First-principles data

crystal, symmetry, method, result
monoclinic Sr₂VCl₆, #14, r2SCAN+U+rVV10, electron mass (along b) 4.7 m_e; electron mass (at 13° from [10−1]) 25 m_e; electron mass (at 22° from [101]) 49 m_e
orthorhombic Rb₂H₂Cl₃F, #42, DFT (r2SCAN), electron mass (along a) 0.47 m_e; electron mass (along b) 0.48 m_e; electron mass (along c) 0.48 m_e